O–Mn pair (neutral atoms, isolated), zero of energy at infinitely separated atoms, lowest electronic state obtained by scalar-relativistic ωB97M-V (remark: not checked against measurements) => interaction energy at a separation of 0.125 Å 9827.7 eV, interaction energy at a separation of 0.15 Å 7143.1 eV, interaction energy at a separation of 0.2 Å 4078.1 eV, interaction energy at a separation of 0.25 Å 2519.7 eV, interaction energy at a separation of 0.3 Å 1666.1 eV, interaction energy at a separation of 0.35 Å 1162.1 eV
Ta(NH)Br5(ads) → Ta(NH)Br4(ads) + Br(ads) on ε-TaN(10-11) (N termination) by rev-vdW-DF2 => r(Ta···Br) of the scissile bond in the transition structure 3.17 angstrom, absolute value of the transition-state imaginary frequency, frozen slab 50 cm^-1, q_Bader(ads) at the TS -1.64 e, ZPE difference between transition state and initial state 0.00 eV
InAl7N8 (space group Cm), Ta on Al's site, an ordered alloy, on the 4b site with 4 N neighbours at a mean 1.90 Å by r2SCAN with HSE06 band edges (remark: spin-orbit coupling matters here, and is left out; less sure for a partly filled d or f shell; the host's gap may be too narrow) => double donor level (+2/+1) above Ev 3.22 eV, double donor level (+2/+1) below Ec 1.31 eV, donor level (+1/0) above Ev 3.93 eV, donor level (+1/0) below Ec 0.60 eV
gaseous NiOF⁻, triplet, anion of: fluorooxonickel by r2SCAN-D4//ωB97X-D3(BJ) (remark: the singlet is spin-contaminated, so the true gap is probably about twice this) => singlet–triplet electronic energy gap (ES − ET) 0.45 eV
orthorhombic MoB, structure optimized with r2SCAN, axes chosen so that b > a > c by HSE06 + Boltzmann transport with a constant mean free path (remark: the same calculation in r2SCAN missed its lab check) => initial slope dρ_H/dB of the ordinary Hall resistivity for B ∥ a at 295 K (negative if electron-like) -0.481 ×10⁻¹⁰ m³/C, 295 K ordinary Hall coeff. (low field, B along b, − for electrons, + for holes) -0.555 ×10⁻¹⁰ m³/C, low-field ordinary Hall coefficient RH at 295 K for B ∥ c -1.15 ×10⁻¹⁰ m³/C, 295 K ordinary Hall coeff. (low field, avg. over directions, − for electrons, + for holes) -0.727 ×10⁻¹⁰ m³/C
three-coordinated Si defect (2 × N, 1 × O neighbors) near the interface of Si(001) with Si4O5N2, 4.1 Å into the amorphous Si4O5N2 from interface 1, total charge 0, reaction: Si-F + H2O → Si-OH + HF by r2SCAN+rVV10 (remark: one path at one site in one model; an end point may not be fully relaxed; the path dips below its end; the products have a lower arrangement; not checked against measurements) => reverse activation energy 0.86 eV, ΔE_rxn 0.87 eV
Ag–W pair (neutral atoms, isolated), lowest-energy spin-unrestricted solution found by scalar-relativistic r2SCAN => spin-squared expectation value ⟨S²⟩ at 1.5 Å 8.77, spin-squared expectation value ⟨S²⟩ at 1.6 Å 8.77, spin-squared expectation value ⟨S²⟩ at 1.8 Å 8.77, spin-squared expectation value ⟨S²⟩ at 2 Å 8.77, spin-squared expectation value ⟨S²⟩ at 2.2 Å 8.78, spin-squared expectation value ⟨S²⟩ at 2.4 Å 8.81
2H-MoS2 (space group P63/mmc), Hf on Mo's site by DD-RSH-CAM => zero-phonon line (ZPL) for hole capture at q = -2 0.74 eV, reorganization energy for hole capture by the q = -2 defect 0.02 eV, peak photon energy emitted if hole capture by the -2 charge state is radiative 0.72 eV, emission bandwidth at room temperature for hole capture by a center of charge -2 0.08 eV
gas-phase reaction e + FeS → Fe⁺ + S + 2e by ωB97M-V//ωB97X-D3(BJ) (remark: not checked against measurements; a ground state's spin is unsure) => reaction threshold energy from thermochemistry at 0 K 11.09 eV
a-In–Ga–Zn–O with cation ratio In:Ga:Zn = 1:3:6, Zn atom (neighbours O at 1.94, 1.95 and 1.96 Å; H at 1.75 Å; nearest metal Ga at 2.88 Å; 1.75 Å from the defect) at interstitial H (charge 0; as H on metal; nearest metals Zn at 1.7 Å, Zn at 1.7 Å, Ga at 2.8 Å, Zn at 2.8 Å and Zn at 3.1 Å) by HSE06 on r2SCAN geometries (remark: a learned potential made the glass; the structure isn't a minimum in HSE06; this form is never the stable one in HSE06) => integrated s spin density within the atom's PAW sphere -0.005 electrons, l = 1 projected spin population in the atom's PAW augmentation sphere 0.018 electrons, d-orbital spin population in the atom's PAW sphere 0.041 electrons
tBuCOOH adsorbed on TiN(111), with a full layer of O in the places of the next N, and H on one O in three, coverage 1.08 per nm², intact by r2SCAN+rVV10 (remark: not checked against measurements; an idealized termination) => energy of adsorption, negative when adsorption is favorable -1.14 eV
one Na atom on free-standing monolayer 1T-SnS2 with one S vacancy in the upper face by rev-vdW-DF2 on r2SCAN+rVV10 geometries (remark: the same calculation in r2SCAN+rVV10 missed its lab check) => adsorption energy at the most stable site, relative to the isolated atom (positive = bound) 2.58 eV, transition-state energy for penetration relative to the free atom -0.77 eV, energy at the most stable site relative to an adatom on the pristine sheet -0.29 eV, ETS for penetration vs. adatom on the pristine sheet 1.52 eV
Si–Ge oxidation reaction between HO2⁻ and the Si(SiH3)2(OH)–GeH3 molecular cluster model of SiGe in aqueous solution, microsolvated by 3 additional H2O, c(etchant) = 1 mol/L, oxidation in multiple steps by ωB97M-V/SMD//B3LYP-D4 (remark: this method missed its lab check) => G_rel of the reactant complex (RC) at 25 °C, with the infinitely separated reactants set to zero 20.5 kJ/mol, relative Gibbs energy of the intermediate adduct (25 °C, separated reactants taken as zero) -5.8 kJ/mol, ΔG‡ of TS2 measured from the separated reactants at 25 °C (Ge–O formation with Si–Ge and O–O scission and H transfer) 16.8 kJ/mol, ΔGPC relative to isolated reactants (T = 25 °C) -445.3 kJ/mol
polar orthorhombic (Pca21) Hf0.5Zr0.5O2 with Be on 3.12% of the cation sites and compensating vacancies on 1.56% of the O sites, (111) film, +2% biaxial strain, Zr16Hf15BeO63 SQS cell, single domain, axis 1 = long axis, axis 3 ∥ P (fluorite reference) by DFT-PBEsol (remark: not checked against measurements) => C11 277 GPa, C22 360 GPa, C33 354 GPa, C23 112 GPa, C13 80 GPa, C12 106 GPa
pristine Co(0001), ordered monolayer of the sulfonic acid C12H26O3S (R-SO3H → RSO3* + ½ H2, R = dodecyl), grafting density 3.17 molecules/nm², 1 per simulation cell by rev-vdW-DF2 => total number of gauche linkages in the tails 0 per cell, mean number of adsorbate–substrate bonds 2 per molecule, average adsorbate–substrate bond length d(O–Co) 2.00 angstrom
bond scission of adsorbed CH2CHC that gives CHCHC* and H* on iridium (211) by harmonic transition-state theory on r2SCAN+rVV10//rev-vdW-DF2 (remark: the same calculation in rev-vdW-DF2 missed its lab check on barriers) => log10(kf/s⁻¹) at 200 °C 12.8, log10(kf/s⁻¹) at 300 °C 12.9, log10(kf/s⁻¹) at 400 °C 12.9, log10 of the site-normalized backward rate constant in s⁻¹ at unit coverages, 300 °C 5.3
diamond cubic Si (space group Fd-3m), gallium-tellurium pair (Ga_Si–Te_Si), charge +1, atom: Si with 3 Si at 2.34 to 2.35 Å and 1 Te at 2.60 Å, 2.6 Å from the defect by r2SCAN ΔSCF (remark: such values missed their lab check; one k-point can split like atoms by about 0.3 eV; the frozen core may make Si's shifts 10 to 20% too large) => binding-energy shift of the Si 2p photoemission peak from its position in the defect-free material 0.96 eV, initial-state contribution to the Si 2p core-level shift relative to the perfect crystal 1.01 eV, final-state relaxation contribution to the Si 2p BE shift from the perfect-lattice value -0.05 eV
bare W(110), reaction Hf(NEtMe)4 → Hf(NEtMe)3* + NEtMe* (Hf(NEtMe)4 = tetrakis(ethylmethylamido)hafnium), 1.13 nm² cell by r2SCAN+rVV10 (remark: crowded by its periodic images) => dTS(Hf–N) of the bond cleaved in the reaction 2.47 angstrom, TS imaginary frequency (lower bound) 73 cm^-1
1T-PtSe2-monolayer-supported Rh2 cluster, lowest-energy structure found, unreacted with the surface by HSE06+D3(BJ)//r2SCAN+rVV10 (remark: the same calculation in r2SCAN+rVV10 missed its lab check; rests on an intact structure that is metastable against reacting with the surface) => cluster binding energy per atom vs. separated adatoms on the surface (positive = bound) 0.24 eV, dissociation energy for loss of one atom as an isolated adatom 0.49 eV, Eb = (E_slab + n E_atom − E_cluster/slab)/n 2.78 eV
otherwise hydrogen-covered silicon (110) surface, reaction SiH3* + H* → SiH2* + H2(g) (elimination from an adsorbed fragment; the group's H leaves with the other site's H) at two bonded surface atoms (Ge-SiH3 and Ge-H), surface cell area 1.25 nm² by HSE06-D3(BJ)//r2SCAN+rVV10 (remark: not checked against measurements; the path's product lies well above the lowest) => ΔE_rxn (separated products) 2.06 eV, ΔE_rxn (adsorbed products, before desorption) 1.97 eV, desorption energy of the gas-phase product 0.09 eV
gaseous MoMe(CO)2, name: dicarbonyl(methyl)molybdenum by ωB97M-V//ωB97X-D3(BJ) => electronic energy of the quartet relative to the doublet 0.39 eV
gaseous LaCl2(NCO), name: dichloro(isocyanato)lanthanum by PBE0-D3(BJ)//ωB97X-D3(BJ) (remark: not checked against measurements) => vertical ionization energy 10.27 eV, ionization energy (adiabatic) 9.73 eV, vertical EA 1.45 eV, adiabatic electron affinity (EA_a) 1.51 eV, vertical electron detachment energy of the anion 1.71 eV
α-AlF3(01-12) at its fivefold site, ligand transfer F* + TiCl4 → Cl* + TiFCl3, which hands Cl to a top Al atom (originally bonded to 5 F), 1.92 nm² cell by r2SCAN+rVV10 (remark: not checked against measurements) => energy of adsorption before the reaction step (negative if bound) -1.62 eV, energy of the adsorbed products relative to the separated reactants, before desorption -0.53 eV
sapphire (Al2O3), magnesium-vacancy pair (Mg_Al–v_O), ground-state configuration in each charge state by DFT (r2SCAN) (remark: not checked against measurements) => acceptor level (0/-1) above Ev 3.92 eV, pressure coefficient of ε(0/-1) − EV -3 meV/GPa, linear pressure coefficient of E_CBM − ε(0/-1) 52 meV/GPa
reactant complex of the gas-phase protolysis Nb((CH3)3CN)(N(CH3)2)3 + HCOOH → Nb((CH3)3CN)(N(CH3)2)2(HCOO) + HN(CH3)2, spin multiplicity 1 by PBE0-D3(BJ)//ωB97X-D3(BJ) (remark: not checked against measurements) => 298 K enthalpy referenced to the isolated reactants -51.6 kJ/mol
aqueous-phase ligand exchange [Mn(HO2)(H2O)5]²⁺ + HO2⁻ → [Mn(HO2)2(H2O)4]⁺ + H2O, ligand, in any protonation state: peroxide by r2SCAN-D4/SMD//B3LYP-D4 with 12 explicit outer waters (remark: the same calculation in ωB97M-V/SMD missed its lab check; the method's mean absolute error on like measurements is 1.9 log units; spin-contaminated) => log10 K_assoc at T = 25 °C 7.9
Te(CF3)⁺ → Te⁺ + CF3 (gas phase) by ωB97M-V//ωB97X-D3(BJ) (remark: not checked against measurements) => 0 K dissociation energy 1.93 eV
a-Ga-Zn-O (cation ratio Ga:Zn = 1:5), Zn atom (bonded to 4 O; to 3 O without the defect; 2.74 Å from the defect) at an O vacancy holding one H (charge +1; as H on metal; the missing O was bonded to 4 Zn; nearest metals Zn at 1.7 Å, Zn at 2.1 Å, Zn at 2.7 Å, Zn at 2.7 Å and Ga at 3.2 Å) by HSE06 on r2SCAN geometries (remark: such values missed their lab check; a learned potential made the glass) => ⁶⁷Zn quadrupole coupling constant (C_Q) -25.0 MHz
single Ir adatom at a close-packed step on the Mo(110) surface by r2SCAN+rVV10 (remark: the slab's magnetism may be an artefact) => first-neighbour Mo distance at the step foot 2.44 angstrom, Bader partial charge at the base of the step -1.01 e, magnitude of the Hirshfeld-partitioned spin moment at the step foot 0.00 μB
wurtzite AlN (space group P63mc), yttrium-vacancy pair (Y_Al–v_Al), spin magnetic moments of 2 and 1 μB in charge states -1 and -2, respectively, metastable in charge state -1 by hybrid DFT (HSE06) => mass-weighted atomic displacement between the relaxed -1 and -2 charge states 1.58 amu^½ Å, largest single-atom relaxation between charge states -1 and -2 0.11 angstrom
gas-phase dissociation Ga(NEt2)3 → Ga(NEt2)2 + NEt2 by B2GP-PLYP-D3(BJ)//ωB97X-D3(BJ) (remark: not checked against measurements) => BDE at 0 K 3.23 eV
bare a-InGaZnO4, N atom (bonded to 2 C and Ti; one of 2 alike) of intact adsorbed Ti(NMe2)4, adsorption density 0.86 nm⁻² by PBEsol ΔSCF on r2SCAN+rVV10 geometries (remark: its lab check passed, but had no case like this; one small patch, and a learned potential made the glass; at best metastable, as a reacted form is lower) => EB(N 1s) (adsorbate-free surface E_vac = 0, calibrated to one experimental line) 403.59 eV